At the r2SCAN-D4/SMD//B3LYP-D4 level, Mo–O bond cleavage in MoO₂(OH)-OMoO₂OH (a cluster model of MoO₃) by H₂O₂ in aqueous solution with the reagent's O–O bond left intact (3 further explicit waters, etchant at 1 mol/L, a path on which the metal first binds the new group) (remark: this method missed its lab check; includes the metal's uptake of water; the metal may hold too few waters; forms with a further bridge, which can be much lower, were left out) shows a Gibbs free energy of the reactant complex relative to the separated reactants at 25 °C of -10.8 kJ mol⁻¹, a Gibbs free energy change at 25 °C from the separated reactants to transition state 1 (Mo-O bond-forming step) of 3.0 kJ mol⁻¹, a G(first intermediate) − G(separated reactants) at 25 °C (intermediate with the bond intact and a new non-water group on the metal) of -10.3 kJ mol⁻¹, a G_rel of intermediate 2 after coordination of a new non-water ligand to the metal and before bond cleavage (25 °C, reference: separated reactants) of -44.6 kJ mol⁻¹ and a G(TS3, H transfer) − G(isolated reactants) at 25 °C of -5.2 kJ mol⁻¹.

At the PBE0-D3(BJ)//ωB97X-D3(BJ) level, the gas-phase dissociative ionization e⁻ + YH(tBu)2 → YH(tBu) + tBu⁺ + 2 e⁻ (remark: not checked against measurements) shows a 0 K thermochemical limit for the reaction of 9.08 eV.